First-principles data

optB88-vdW//rev-vdW-DF2 predicts that the reaction Ni(CH2CHCH2)(Cp)* → Ni(CH2CHCH2)* + (Cp)* on Ni/Si-terminated NiSi(010) (axes b < a < c) (remark: the same calculation in rev-vdW-DF2 missed its lab check) has a transition-state energy relative to the adsorbed reactant of 0.17 eV and a transition-state energy referenced to the vapour-phase reactant of -2.39 eV. r2SCAN molecular dynamics gives the recoil ejection of O from the surface of bare amorphous HfO2 (kick along the outward normal to the O atom, which has 4 O-Hf bonds to the surface and lies 2.20 Å below the highest atom, 1.19 nm² cell at 0 K, one trajectory after a recoil of 11.48 eV) (remark: a learned potential made the glass) a normal component of the O kinetic energy after 48.05 fs of 1.51 eV, a normal component of the O kinetic energy after 61.43 fs of 1.12 eV and a normal component of the O kinetic energy after 73.87 fs of 0.97 eV. DFT-r2SCAN gives an In atom (bonded to 6 O; 3.58 Å from the defect) at interstitial H (charge +1; as a hydroxyl; nearest metals Ga at 2.4 Å, In at 2.6 Å, In at 2.7 Å, In at 3.4 Å and In at 3.6 Å) in amorphous oxide of In and Ga in the atomic ratio 3:1 (remark: not checked against measurements; a learned potential made the glass; without the cell's charged background, about 0.2 eV higher per unit of positive charge; with the core hole its sign may differ) an initial-state In 1s binding energy relative to the average for indium in the defect-free film of -0.08 eV and an initial-state ΔBE(In 1s) vs. the same atom without the defect of 0.08 eV. rev-vdW-DF2//r2SCAN+rVV10 gives the reaction Ta(NMe2)5 → Ta(NMe2)4* + NMe2* (dissociative adsorption) on adsorbate-free α-quartz SiO2(0001) slab capped by siloxane linkages (cell area 1.44 nm²) (remark: not checked against measurements; another bond may react more easily; may be largely strain) a reaction energy ΔE (separated reactants → product) of 2.62 eV. r2SCAN on r2SCAN+rVV10 geometries gives a Cl atom (in Cl3Ti; bonded to Ti; one of 3 alike) of the adsorbed product of the step TiCl4 → TiCl3* + Cl* on bare Au(111) (coverage 0.86 per nm²) (remark: the real surface's full reconstruction is left out; the product may have lower forms) a net Bader charge of the chlorine atom in the ground state of -0.51 e, a Q_Bader of Cl (final state, incl. core-hole charge) of 0.04 e and an adsorbate's uptake of Bader electrons in response to core ionisation (overstates the charge transfer) of 0.65. TASK predicts that a C dangling bond (backed by three C) near the interface of SiO2 on diamond(111) (0.9 Å into the diamond from interface 1) (remark: one site in one model; shallow levels aren't counted) has a stable charge with the Fermi level at the VBM of diamond of 0.00 e and a stable charge with the Fermi level at the CBM of diamond of -1 e. r2SCAN+rVV10//rev-vdW-DF2 gives AlH2F adsorbed on Al-terminated NiAl(100) (remark: the same calculation in rev-vdW-DF2 missed its lab check) an adsorption energy, with more negative values meaning stronger binding of -2.94 eV and a formation energy, ΔE_form, using solid Al, HF gas and H2 gas as references of -3.26 eV. HSE06//r2SCAN+rVV10 predicts that the rearranged fluorinated (0001) surface of hexagonal La2O3, with F, after O → 2 F exchange at 2.5 O per nm² (1.20 nm² supercell) (remark: a rebuilt layer, which a real surface needn't reach) has a HOMO level of the slab's upper half relative to vacuum of -7.28 eV and a conduction band minimum of the slab's upper half relative to vacuum of -0.97 eV. DFT-r2SCAN predicts that one additional N atom incorporated in an amorphous Ir45Ta55 matrix (one cell, lowest-energy site, Ta neighbor distances 2.08, 2.12, 2.18, 2.23, 2.31, 2.48 Å) (remark: a learned potential made the glass) has a lowest of the three N vibrational frequencies with host atoms fixed of 348 cm-1, a N local vibrational mode (LVM) frequency (middle of three, fixed host) of 519 cm-1 and a ν_max of the three N modes (host fixed) of 595 cm-1. DFT-r2SCAN gives an O atom (neighbours Zn at 1.88 Å (which has 4 O), In at 2.07 Å (4 O), In at 2.18 Å (5 O); 3.01 Å from the defect) at an O vacancy with one H 2.6 Å away (charge 0; as H on metal; the missing O was bonded to 4 In; the metals nearest to the vacant site are In at 2.1 Å, In at 2.2 Å, In at 2.6 Å, In at 2.7 Å and Ga at 3.6 Å) in amorphous InGaZnO4 of low density (5.53 g/cm³) (remark: a learned potential made the glass; this form is never the stable one in HSE06) a spin-up minus spin-down s-electron count in the atomic PAW sphere of 0.003 electrons and a spin-up minus spin-down p occupancy of the atom's PAW sphere of 0.055 electrons. r2SCAN+rVV10 on rescaled r2SCAN geometries gives nitrogen trapped by the silicon vacancy in Mo3Si (space group Pm-3n, cubic) (N incorporated from NH3 (releasing H2), 4 Mo neighbours, one Mo_Si antisite, including vacancy formation, removed Si referred to elemental Si) (remark: not checked against measurements) a solution energy without ZPE correction of 4.95 eV and a solution energy E_sol with r²SCAN ZPE of 4.52 eV. r2SCAN+rVV10 gives a 6-atom iron cluster supported on β-Si3N4(10-10) bearing 4.5 NH2 and 4.5 NH per square nanometre (most stable structure located, not reacted with the substrate) (remark: this method missed its lab check) an energy per metal atom referenced to the bulk phase of the metal of 1.97 eV and an average binding energy per atom of the supported cluster, free-atom reference (positive = bound) of 2.92 eV.